Simulation summary

[PBEsol-1/2 on Te 5p] HgBeTe2 in I-42d, shells: Te 5p: PBEsol-1/2 lowest direct bandgap relative to the fundamental bandgap (Te 5p corrected) = 0.00 eV